Computed values

## dissociative electron ionisation of an isolated CrOBr₂ molecule into CrOBr⁺, atomic bromine and 2 outgoing electrons
B2GP-PLYP-D3(BJ)//ωB97X-D3(BJ) results
remark: not checked against measurements; spin-contaminated; a ground state's spin is unsure
minimum energy thermochemically required for the reaction at 0 K: 12.45 eV

## gas-phase dissociative ionization e⁻ + BH2Me → BHMe + H⁺ + 2 e⁻
r2SCAN-D4//ωB97X-D3(BJ) results
remark: not checked against measurements
minimum energy thermochemically required for the reaction at 0 K: 17.83 eV